Calculated properties

At the HSE06 hybrid DFT level, AsBa₄BiO₈ in #65 shows a lowest optical phonon at the zone centre (negative if imaginary) of -40.93 cm⁻¹.

At the GGA-PBEsol level, Br₂CaCl₄CsIn in #5 shows a lowest optical phonon at the zone centre (negative if imaginary) of 27.11 cm⁻¹, a mean electronic relative permittivity of 2.758 and a long-wavelength refractive index (mean over directions) of 1.661.

According to SevenNet-0+D3(BJ) (machine-learned potential), ordered Mg₀.₅Cd₀.₂₅Hg₀.₂₅Te in #156 has a lowest optical phonon at the zone centre (negative if imaginary) of 18.33 cm⁻¹.

At the r2SCAN meta-GGA level, NOP in #24 ([100] axis strained by +1.6%, remaining dimensions unchanged) shows a lowest optical phonon at the zone centre (negative if imaginary) of 221.7 cm⁻¹, a mean electronic relative permittivity of 3.021 and a long-wavelength refractive index (mean over directions) of 1.738.

According to GGA-PBEsol, LiNO₃ in #155 has a lowest optical phonon at the zone centre (negative if imaginary) of 130.1 cm⁻¹.

At the HSE06 hybrid DFT level, Au₃Hf₂Mg in #123 (10 GPa) shows a lowest optical phonon at the zone centre (negative if imaginary) of 62.11 cm⁻¹.

According to SG4, F₄LiRh in #65 has a lowest optical phonon at the zone centre (negative if imaginary) of 55.96 cm⁻¹.

At the r2SCAN meta-GGA level, As₂Ga₂InN in #44 shows a lowest optical phonon at the zone centre (negative if imaginary) of 62.85 cm⁻¹.

At the vdW-DF level, ordered BCl₀.₅Br₂.₅ in #6 shows a lowest optical phonon at the zone centre (negative if imaginary) of 23.66 cm⁻¹.

According to r2SCAN meta-GGA, CaF₂ in #225 (applied [001]–[110] shear of +3.38%) has a lowest optical phonon at the zone centre (negative if imaginary) of 246.0 cm⁻¹.

At the r2SCAN meta-GGA level, InTi₅ in #189 ((0001)-plane biaxial strain: -1%) shows a lowest optical phonon at the zone centre (negative if imaginary) of 124.6 cm⁻¹.

At the r2SCAN meta-GGA level, C₂Cr₂NNb in #38 (cell parameters taken from NbW₂C₂N) shows a lowest optical phonon at the zone centre (negative if imaginary) of 160.1 cm⁻¹.

At the HSE06 hybrid DFT level, Pt5Au in P4/mmm shows a lowest optical phonon at the zone centre (negative if imaginary) of 52.58 cm⁻¹.

According to HSE06 hybrid DFT, Ca₂N₄SnZr in #10 has a lowest optical phonon at the zone centre (negative if imaginary) of 94.00 cm⁻¹.

According to GGA-PBEsol, CaCd₂Mg₂ in #139 (cell parameters taken from CaMg₂Zn₂) has a lowest optical phonon at the zone centre (negative if imaginary) of 76.73 cm⁻¹.

According to HSE06 hybrid DFT, L12 Pd₃Ti in #221 ((001)-plane biaxial strain: +1%) has a lowest optical phonon at the zone centre (negative if imaginary) of 115.4 cm⁻¹.